Simulation summary

formula & symmetry & system & method & minimum ΔE_swap for one atom pair (MLIP energies and geometries, no DFT relaxation) [eV] & energy above the parent crystal of the most favorable other chemical ordering, from a machine-learning interatomic potential in cells optimized by it and not by DFT (smallest cells, or any if clearly below the parent) [meV per atom] \\
\hline
L21 AlTiFe₂ & - & pair: Al Fe & a learned potential & 1.22 & 212 \\
LuP₂O₂N₃ & No. 14 & pair: N O & a learned potential & 1.50 & 43 \\